{"compound": "initially bare Cu(111), then modified (added F: 9.1 per nm²)", "system": "recoil ejection of Cu from the surface, kick along the outward normal to the Cu atom, which has 9 Cu-Cu and 2 Cu-F bonds to the surface and lies 1.33 Å below the highest atom, 0.66 nm² cell at 0 K, one trajectory after a recoil of 5.908 eV", "method": "r²SCAN molecular dynamics", "remark": "may be off, as the trajectory didn't conserve energy well", "peak pull-back force F_max(Cu) [eV/Å]": 2.00, "outward z-displacement of Cu at max. force [Å]": 0.75, "ejection angle from the surface normal as the Cu clears the surface [deg]": 12, "surface-parallel component of the Cu kinetic energy at escape [eV]": 0.03, "lattice kinetic energy as the departing Cu atom clears the slab [eV]": 0.56, "max. displacement in the slab as the Cu gets clear [Å]": 0.46}